HfMg$_2$Pt$_3$ (space group #164), (10$\bar{1}$0) face, 7.9-Å-thick slab / hybrid DFT (HSE06) (remark: doubtful: it includes the strain energy of another functional's geometry) / surface energy 1.59 J/m2
Cl$_2$CuLi$_4$N (space group #71), (100) face, 5.4-Å-thick slab / r²SCAN+D3(BJ) / surface energy 1.14 J/m2
Li$_5$N$_4$Re (space group #59), (010) face, 10.0-Å-thick slab / PET-OMat-S (machine-learned potential) / surface energy 0.87 J/m2
As$_2$BaCdSr (space group #36), (100) face, 4.5-Å-thick slab / DFT (r2SCAN) / surface energy 0.70 J/m2
LiTaIrAl (space group F-43m), (110) surface, 15.1 Å film / DFT (r2SCAN) / surface energy 2.46 J/m2
Cr$_3$V$_4$ (space group #8), (010) face, 4.3-Å-thick slab / SevenNet-l3i5 (machine-learned potential) / surface energy 2.96 J/m2
V5MnRu4 (space group P4/mmm), (101) surface, 11.5 Å film / WC (remark: doubtful: it includes the strain energy of another functional's geometry) / surface energy 3.07 J/m2
double perovskite IrLa$_2$O$_6$Zn, (010) face, 5.7-Å-thick slab / hybrid DFT (HSE06) / surface energy 1.27 J/m2
Pd2Au2Cu (space group C2/m), (110) surface, 14.1 Å film / DFT (PBEsol) / surface energy 1.70 J/m2
CaSn2Se3 (space group C2/m), (010) surface, 19.0 Å film / PBEsol+SOC (remark: doubtful: it includes the strain energy of another functional's geometry) / surface energy 0.52 J/m2
MnNb$_8$ (space group #139), (100) face, 19.3-Å-thick slab / PET-OMat-S (machine-learned potential) / surface energy 2.20 J/m2
Ba$_2$BiLi$_2$Sb (space group #187), (11$\bar{2}$0) face, 12.3-Å-thick slab / hybrid DFT (HSE06) / surface energy 0.66 J/m2